formula  space group  case  functional  remark  activation energy of diffusion at a fixed vacancy concentration [eV]
orthorhombic TiSi2  Fddd  vacancy-mediated silver diffusion, substitutional on the Ti site, paired with V_Ti, lattice parameters a < b < c  RPBE on r²SCAN geometries  the same calculation in r2SCAN missed its lab check; an upper bound  3.51
cubic RuAl  Pm-3m  vacancy-mediated tin diffusion, substituting for Ru, as a complex with a vacant Ru site  PBEsol on r²SCAN geometries  the same calculation in r2SCAN missed its lab check; may not be converged with the cell's size; an upper bound  2.30
tetragonal WSi2  I4/mmm  vacancy-mediated silver diffusion, substituting for W, as a complex with a vacant W site  PBEsol on r²SCAN geometries  the same calculation in r2SCAN missed its lab check; may not be converged with the cell's size; an upper bound  6.61
cubic HfN  Fm-3m  vacancy-mediated platinum diffusion, substituting for Hf, as a complex with a vacant Hf site  RPBE on r²SCAN geometries  the same calculation in r2SCAN missed its lab check  2.67
tetragonal IrO2  P42/mnm  vacancy-mediated aluminum diffusion, substituting for Ir, as a complex with a vacant Ir site  optB86b-vdW on r²SCAN geometries  the same calculation in r2SCAN missed its lab check  4.52
cubic TiC  Fm-3m  vacancy-mediated copper diffusion, substituting for C, as a complex with a vacant C site  r²SCAN  this method missed its lab check  2.61
cubic Al3Sc  Pm-3m  vacancy-mediated tantalum diffusion, substituting for Al, as a complex with a vacant Al site  optB86b-vdW on r²SCAN geometries  the same calculation in r2SCAN missed its lab check; sensitive to the numerical settings  1.34
tetragonal CuAl2  I4/mcm  vacancy-mediated indium diffusion, substituting for Al, as a complex with a vacant Al site  r²SCAN  this method missed its lab check  0.53
tetragonal Ti2CN  I41/amd  vacancy-mediated ruthenium diffusion, alloy with ordered site occupancy, diffusing atom at a Ti lattice site, forming a pair with a missing Ti atom  PBEsol on r²SCAN geometries  the same calculation in r2SCAN missed its lab check  3.96
trigonal Ta2N  P-31m  vacancy-mediated gold diffusion, substituting for Ta, as a complex with a vacant Ta site  optB86b-vdW on r²SCAN geometries  the same calculation in r2SCAN missed its lab check  3.31
orthorhombic Mo2C  Pbcn  vacancy-mediated aluminum diffusion, on the Mo site, paired with a V_Mo, axes a < c < b  PBEsol on r²SCAN geometries  the same calculation in r2SCAN missed its lab check  2.64
cubic NiAl  Pm-3m  vacancy-mediated gallium diffusion, substituting for Al, as a complex with a vacant Al site  r²SCAN  this method missed its lab check; an upper bound  1.98
TaN  P-6m2  Ti migration by the vacancy mechanism, on Ta's site, paired with a vacancy of Ta  r²SCAN  this method missed its lab check; a lower path may be missing  3.54
hexagonal WC  P-6m2  vacancy-mediated silicon diffusion, substituting for C, as a complex with a vacant C site  RPBE on r²SCAN geometries  the same calculation in r2SCAN missed its lab check  3.10
TaSi2  P6222  Au migration by the vacancy mechanism, on Ta's site, paired with a vacancy of Ta  RPBE on r²SCAN geometries  the same calculation in r2SCAN missed its lab check; an upper bound  4.85
TaC  Fm-3m  Al migration by the vacancy mechanism, on Ta's site, paired with a vacancy of Ta  RPBE on r²SCAN geometries  the same calculation in r2SCAN missed its lab check  4.90
NiSi  Pnma  Au migration by the vacancy mechanism, on Si's site, paired with a vacancy of Si, axes b < a < c  PBEsol on r²SCAN geometries  the same calculation in r2SCAN missed its lab check  1.37
tetragonal Mo2N  I41/amd  vacancy-mediated ruthenium diffusion, substituting for Mo, as a complex with a vacant Mo site  PBEsol on r²SCAN geometries  the same calculation in r2SCAN missed its lab check; the host's order may not be its lowest; the perfect host can distort, which makes this less sure; may not be converged with the cell's size; a lower path may be missing  2.23
hexagonal Ti3SiC2  P63/mmc  vacancy-mediated copper diffusion, substituting for Si, as a complex with a vacant Si site  optB86b-vdW on r²SCAN geometries  the same calculation in r2SCAN missed its lab check  0.83
tetragonal Nb4N3  I4/mmm  vacancy-mediated aluminum diffusion, substituting for Nb, as a complex with a vacant Nb site  optB86b-vdW on r²SCAN geometries  the same calculation in r2SCAN missed its lab check  3.18
tetragonal MoSi2  I4/mmm  vacancy-mediated gold diffusion, substituting for Si, as a complex with a vacant Si site  r²SCAN  this method missed its lab check; may not be converged with the cell's size  0.95
tetragonal TiAlN2  I41/amd  vacancy-mediated copper diffusion, alloy with ordered site occupancy, diffusing atom at a N lattice site, forming a pair with a missing N atom  PBEsol on r²SCAN geometries  the same calculation in r2SCAN missed its lab check  2.65
ZrN  Fm-3m  Ni migration by the vacancy mechanism, on N's site, paired with a vacancy of N  PBEsol on r²SCAN geometries  the same calculation in r2SCAN missed its lab check  2.99
TiB2  P6/mmm  Mo migration by the vacancy mechanism, on Ti's site, paired with a vacancy of Ti  r²SCAN  this method missed its lab check; may not be converged with the cell's size  6.75
cubic NbC  Fm-3m  vacancy-mediated aluminum diffusion, substituting for C, as a complex with a vacant C site  r²SCAN  this method missed its lab check  2.04
trigonal Ta2C  P-3m1  vacancy-mediated cobalt diffusion, substituting for Ta, as a complex with a vacant Ta site  RPBE on r²SCAN geometries  the same calculation in r2SCAN missed its lab check  2.18
hexagonal NbN  P-6m2  vacancy-mediated cobalt diffusion, substituting for Nb, as a complex with a vacant Nb site  RPBE on r²SCAN geometries  the same calculation in r2SCAN missed its lab check  1.86
tetragonal TiTaN2  I41/amd  vacancy-mediated ruthenium diffusion, alloy with ordered site occupancy, diffusing atom at a N lattice site, forming a pair with a missing N atom  PBEsol on r²SCAN geometries  the same calculation in r2SCAN missed its lab check  1.52
V2N  P-31m  Ru migration by the vacancy mechanism, on V's site, paired with a vacancy of V  optB86b-vdW on r²SCAN geometries  the same calculation in r2SCAN missed its lab check; a lower path may be missing  2.24
hexagonal Ti5Si3  P63/mcm  vacancy-mediated nickel diffusion, substituting for Ti, as a complex with a vacant Ti site  optB86b-vdW on r²SCAN geometries  the same calculation in r2SCAN missed its lab check; a lower electronic state may exist  2.33
MoP  P-6m2  Co migration by the vacancy mechanism, on P's site, paired with a vacancy of P  optB86b-vdW on r²SCAN geometries  the same calculation in r2SCAN missed its lab check; an upper bound  1.82
Ti2AlN  P63/mmc  Mo migration by the vacancy mechanism, on Al's site, paired with a vacancy of Al  r²SCAN  this method missed its lab check  1.03